First-principles data

| compound | space group | case | theory | remark | surface energy [J/m²] |
|---|---|---|---|---|---|
| Bi2InO4F | C2/m | (010) surface, 5.1 Å film | DFT-PBEsol | - | 1.14 |
| Ni3RuY4(110) | P4/mmm | slab thickness = 11.8 Å | PET-OMat-S (machine-learned potential) | - | 1.13 |
| Al2Zr3(100) | P42/mnm | slab thickness = 11.4 Å | DFT-r2SCAN | - | 2.01 |
| Pd4Si | P4/nbm | (101) surface, 9.1 Å film | MS-B86bl | doubtful: it includes the strain energy of another functional's geometry | 1.50 |
| MnK2I5(100) | I4mm | slab thickness = 12.5 Å | DFT-r2SCAN | - | 0.08 |
| Sc4CN | C2/m | (010) surface, 9.7 Å film | TM | doubtful: it includes the strain energy of another functional's geometry | 2.11 |
| Sm2O2S | P-3m1 | (10-11) surface, 5.9 Å film | PET-OMat-S (machine-learned potential) | - | 1.38 |
| CaZnSn | F-43m | (110) surface, 11.7 Å film | DFT-r2SCAN | - | 0.86 |
| YCu4As2 | P42/mnm | (100) surface, 3.7 Å film | SevenNet-0 (machine-learned potential) | - | 1.10 |
| WNi3 | P63/mmc | (0001) surface, 6.3 Å film | DFT-r2SCAN | - | 2.44 |
| SnNiBa(001) | P213 | slab thickness = 3.4 Å | optB86b-vdW | doubtful: it includes the strain energy of another functional's geometry | 0.89 |
| AgAuSr(110) | Pnma | slab thickness = 4.0 Å | DFT-r2SCAN | - | 0.81 |
| Sn2Au5Sb2(010) | C2/m | slab thickness = 6.7 Å | DFT-HSE06 | doubtful: it includes the strain energy of another functional's geometry | 0.38 |
| CdBa2Sb2(100) | Cmc21 | slab thickness = 4.9 Å | DFT-PBEsol | - | 0.58 |
| Hf4NiGe | I422 | (100) surface, 12.9 Å film | optB86b-vdW | doubtful: it includes the strain energy of another functional's geometry | 2.37 |
| Ga4HgAs4S(11-20) | R3m | slab thickness = 8.0 Å | MACE-MPA-0 (machine-learned potential) | - | 0.45 |
| Zn2HfSc(110) | Fm-3m | slab thickness = 9.3 Å | DFT-PBEsol | - | 1.68 |
| BaSrAg2Zn2 | P-3m1 | (11-20) surface, 6.9 Å film | optB88-vdW | doubtful: it includes the strain energy of another functional's geometry | 0.98 |
| In2Ag8Mg(100) | C2/m | slab thickness = 7.2 Å | SevenNet-0 (machine-learned potential) | - | 0.61 |
| Ga2Rh2Y(100) | P4/nmm | slab thickness = 4.2 Å | r2SCAN+SOC | doubtful: it includes the strain energy of another functional's geometry | 1.44 |
| GaNiFeMn(110) | F-43m | slab thickness = 8.0 Å | DFT-PBEsol | doubtful | 2.16 |
| PdNiF6 | R-3 | (11-20) surface, 12.3 Å film | SevenNet-l3i5 (machine-learned potential) | - | 0.62 |
| AlInZr2(110) | P4/mmm | slab thickness = 4.3 Å | PET-OMAD-S (machine-learned potential) | - | 1.45 |
| RhLaSi2(100) | P21/m | slab thickness = 8.8 Å | DFT (LDA) | doubtful: it includes the strain energy of another functional's geometry | 1.48 |
| Ag3Au2Y3(10-10) | P-62m | slab thickness = 19.1 Å | rev-vdW-DF2 | doubtful: it includes the strain energy of another functional's geometry | 1.46 |
| NaBeP | P-6m2 | (11-20) surface, 14.6 Å film | DFT (LDA) | doubtful: it includes the strain energy of another functional's geometry | 1.08 |
| InAu4Ca5(110) | P4/mmm | slab thickness = 10.1 Å | PET-OMAD-S (machine-learned potential) | - | 0.59 |
| Ti4Zr(101) | I4/m | slab thickness = 10.5 Å | PET-MAD-S 1.6 (machine-learned potential) | - | 2.10 |
| Al2Sr3Ge2(010) | Immm | slab thickness = 7.2 Å | r2SCAN+rVV10 | doubtful: it includes the strain energy of another functional's geometry | 1.02 |
| Nb2ZrHfSi2(100) | I4mm | slab thickness = 7.6 Å | DFT (LDA) | doubtful: it includes the strain energy of another functional's geometry | 2.72 |
| Ti2NbSn | Ama2 | (110) surface, 10.7 Å film | PET-OMat-S (machine-learned potential) | - | 1.61 |
| Ga4La9(001) | I4/m | slab thickness = 7.6 Å | DFT-PBEsol | - | 0.90 |